optB88-vdW gives NbTa2C3 (10-10) (P-3m1) (film 5.4 angstroms in thickness) (remark: doubtful) a workfunction of 4.12 eV.
PBEsol gives Ni4SrP2 (001) (P42/mnm) (film 5.2 angstroms in thickness) a workfunction of 3.47 eV.